First-principles data

| Crystal | Method | Remark | Static k value |
|---|---|---|---|
| amorphous 65.9SiO2–11.7La2O3–16.8TiO2–5.6ZrO2 (mol%) | DFT-r2SCAN | a learned potential made the glass | 12.2 |
| a-H40N30B20Si10 (1.727 g/cm3) | DFT-r2SCAN | a learned potential made the glass | 4.79 |
| a-Ge18Se82 | DFT-r2SCAN | a learned potential made the glass | 7.65 |
| amorphous 74.3Ga2O3–9.2In2O3–16.5ZnO (mol%) | DFT-r2SCAN | a learned potential made the glass | 11.5 |
| amorphous La64Nb36 oxide | DFT-r2SCAN | a learned potential made the glass | 24.3 |
| a-Si5Se62S33 | DFT-r2SCAN | a learned potential made the glass | 6.13 |
| amorphous 41.8La2O3–44HfO2–7.1ZrO2–7.1TeO2 (mol%) | DFT-r2SCAN | a learned potential made the glass | 23.3 |
| amorphous Ge20Sb12Se68 | DFT-r2SCAN | a learned potential made the glass | 11.2 |
| amorphous 65Ta2O5–35Al2O3 (mol%) | DFT-r2SCAN | a learned potential made the glass | 15.0 |
| a-Ge15Si15Te57Se13 | DFT-r2SCAN | a learned potential made the glass | 14.1 |
| amorphous 57.1SiO2–20Y2O3–15.7Al2O3–7.1B2O3 (mol%) | DFT-r2SCAN | a learned potential made the glass | 8.18 |
| amorphous 53.9ZnO–33.7GeO2–12.4Ga2O3 (mol%) | DFT-r2SCAN | a learned potential made the glass | 10.3 |